Neutral V_O in scheelite hafnium germanate (vs. pure elements, 24 atoms/cell) was studied in DFT-LDA (remark: doubtful: it includes the strain energy of another functional's geometry), where its ΔEf equals 4.6 eV.
the (100) Si3C2Ge surface (space group I-4m2, tetragonal) (thickness t = 9.8 Å) was studied in GGA-PBE, where its near-Fermi-level density of states (DOS, window half-width ≈ 0.2 eV) equals 0.120 states/eV per atom.
Within GGA-PBE, CuInSSe (space group R3m, rhombohedral) (remark: doubtful) is found to have an elastic stiffness coefficient c44 of 13.38 GPa, a Poisson's ratio (Voigt–Reuss–Hill average) of 0.334, a polycrystalline longitudinal sound velocity of 3.889 km/s, a shear sound speed (polycrystalline) of 1.942 km/s and an elastic-constant Debye temperature TD of 226.8 K.
Within r2SCAN+rVV10, a neutral Ga vacancy (4-fold site) in beta-Ga2O3 (space group C2/m) (30-atom cell) is found to have a net spin magnetization integrated over the cell of 3 μB and a largest atomic spin magnetic moment of 0.770 μB.
A neutral Sc vacancy (7-fold site) in Sc2CSe (space group R3m) (28-atom cell) was studied in GGA-PBE, where its maximum change in position of a host atom equals 0.495 Å.
Within GGA-PBE, SbGa2P2As (space group Imm2, orthorhombic) is found to have a near-Fermi-level density of states (DOS, window half-width ≈ 0.2 eV) of 0.156 states/eV per atom.
RbAgB2F8 (space group Amm2) was studied in HSE06@PBE, where its calculated VBM–CBM gap equals 5.9 eV.
A sheet of WSSe (space group R3m) (1 layer) was studied in HSE06@PBE (remark: doubtful), where its IP equals 5.3 eV.